optB88-vdW//rev-vdW-DF2 gives the reaction CH3CH2I* → C2H5* + I* on Mo(110) precovered with 1.7 PhEt per nm² (1.75 nm² cell, PhEt: ethylbenzene) (remark: not checked against measurements; the search may have missed a lower arrangement of the layer) a reaction energy (each species adsorbed separately) of -1.95 eV.

RPBE//rev-vdW-DF2 gives Ti(CH3)Cl2(ads) → Ti(CH3)Cl(ads) + Cl(ads) on Ti5Si3(0001) with mixed Si/Ti termination (remark: this method puts whole depositions too far uphill; the program warned about an electronic state) a reaction energy (each species adsorbed separately) of -0.41 eV.

HSE06-D3(BJ)//r2SCAN+rVV10 gives the etch step (*Ge)GeHF2 → *GeF + GeHF(g) (GeHF leaving) on Ge(111):H (1 H per top Ge) (A_cell = 1.25 nm²) (remark: r2SCAN+rVV10 missed its lab check on desorption) a reaction energy (to the separated products) of 2.06 eV.

r2SCAN+rVV10//rev-vdW-DF2 gives SiBr2I2* → SiBr2I* + I* on the Si-terminated Mo5Si3(110) surface (remark: not checked against measurements) a reaction energy (each species adsorbed separately) of -0.38 eV.

RPBE//rev-vdW-DF2 predicts that Al(CH3)F2(ads) → Al(CH3)F(ads) + F(ads) on Al-terminated D023-ZrAl3(110) (remark: this method puts whole depositions too far uphill) has a reaction energy (each species adsorbed separately) of 0.21 eV.

optB88-vdW//rev-vdW-DF2 predicts that the reaction Si(CH3)3* → Si(CH3)2* + CH3* on Pt(111) (remark: not checked against measurements) has a reaction energy (each species adsorbed separately) of -0.50 eV.

r2SCAN+rVV10 predicts that the reaction Si-O + H2S → Si-SH + H-O of one molecule with one Si-O bond in phosphorus-doped oxide (PSG) with 1 P per 8 Si (Si32P4O74 cell) (one representative site, d(Si–O) = 1.62 Å, ∠Si–O–Si = 148°, attacked Si bound to 4 O, leaving O to 2 Si) (remark: this method missed its lab check on reaction energies; the glass is a bond-switching model) has a reaction energy (from the free gas and the empty glass, negative if favourable) of 1.37 eV.

RPBE//r2SCAN+rVV10 predicts that the etch step CCl4(g) → CCl3 (on 2 Ta) + Cl (on 1 Ta), where the CCl3 is held only through its Cl, with no bond from its C to the surface (CCl4 breaking its C-Cl bond) on unpassivated TaC(100) surface (1.29 nm² slab cell) (remark: not checked against measurements; a far lower form of the product probably exists) has a reaction energy (from the separated reactants to the product) of -1.41 eV.

rev-vdW-DF2 gives the reaction SiCl2OCH3* → CH3O* + SiCl2* on Si-terminated ZrSi2(021) (axes c < a < b) (remark: not checked against measurements) a reaction energy (each species adsorbed separately) of -0.18 eV.

RPBE//rev-vdW-DF2 predicts that the reaction Al(CH3)2Cl* + CuCl* → Al(CH3)2Cl2* + Cu* on Al/Cu-terminated η2-CuAl(001) (axes b < c < a) (remark: this method puts whole depositions too far uphill) has a reaction energy (each species adsorbed separately) of 0.30 eV.

r2SCAN on r2SCAN+rVV10 geometries predicts that the reaction Si-O + NH3 → Si-NH2 + H-O of one molecule with one Si-O bond in La2Si2O7 in non-crystalline form (at one 1.62 Å bond between the attacked Si (bonded to 4 O) and the leaving O (bonded to 1 Si and 2 La, at 85° and 125° to the bond), selected for its low transition state) (remark: the same calculation in r2SCAN+rVV10 missed its lab check on reaction energies; a learned potential made the glass; other bonds change too; the search is unsure in glasses with a metal) has a reaction energy (from the free gas and the empty glass, negative if favourable) of 0.19 eV.

optB88-vdW//rev-vdW-DF2 gives the surface reaction Mo(NH)I(ads) → MoI(ads) + NH(ads) on Mo/N-terminated β-Mo2N(001) (remark: this method puts whole depositions too far uphill; the program warned about an electronic state) a reaction energy (each species adsorbed separately) of 0.49 eV.